Computed values

Ga2TlRbI4 (No. 10) | r²SCAN+rVV10 shifted to the HSE06 gap | calculated onset above band gap: 0.21 eV | onset of direct absorption at 10 per μm: 3.38 eV | direct absorption at 589 nm: 0.00 per μm | efficiency of an ideal solar cell 0.5 μm thick by direct absorption: 8.3 %
PdYTeO6 (No. 163) | r²SCAN shifted to the HSE06 gap | calculated onset above band gap: 0.09 eV | onset of direct absorption at 10 per μm: 2.29 eV | direct absorption at 589 nm: 0.00 per μm | efficiency of an ideal solar cell 0.5 μm thick by direct absorption: 12.3 %